DFT results

orthorhombic KLuMnS3 (Cmcm) by r2SCAN => magnetic moment per atom 0.0 μB per atom
trigonal CsAgFe2Br8 (P-3) by r2SCAN+U+rVV10 => magnetic moment per atom 0.0 μB per atom
CuZnP4O12 (C2/c) by r2SCAN+U => magnetic moment per atom 0.0 μB per atom
hexagonal Pu3Cl3F5 (P-62m) by r2SCAN => magnetic moment per atom 1.5 μB per atom
monoclinic CuCrIrO6 (Cc) by r2SCAN+U => magnetic moment per atom 0.0 μB per atom
monoclinic Sr2CaMnO6 (Pm) by r2SCAN+U => magnetic moment per atom 0.1 μB per atom
tetragonal Co6RhPt (P4/mmm) by r2SCAN => magnetic moment per atom 1.7 μB per atom
Gd7CoI12 (P1) by r2SCAN+rVV10 => magnetic moment per atom 1.1 μB per atom